DFT results

| compound | space group | system | method | remark | result |
|---|---|---|---|---|---|
| anatase TiO2 | I41/amd | interstitial Al | DD-RSH-CAM | this charge state isn't settled | closest aluminum–oxygen distance, charge state +3 1.80 angstrom; closest aluminum–oxygen distance, charge state +2 1.80 angstrom |
| alpha-quartz SiO2 | - | Al_{i} center | r2SCAN meta-GGA | - | closest aluminum–oxygen distance, charge state +3 1.80 angstrom; closest aluminum–oxygen distance, charge state +1 1.68 angstrom; closest aluminum–oxygen distance, charge state -1 1.72 angstrom |